| Formula | Symmetry | System | Functional | Result |
|---|---|---|---|---|
| UNi2In | Fm-3m | - | r2SCAN+rVV10 | density of states within about 0.2 eV of the Fermi level 1.379 states/eV per atom; mean Fermi velocity 1.985 10⁵ m/s |
| ReMo2S4Se2 | #8 | at 1 GPa | r2SCAN+D3(BJ) | density of states within about 0.2 eV of the Fermi level 0.552 states/eV per atom |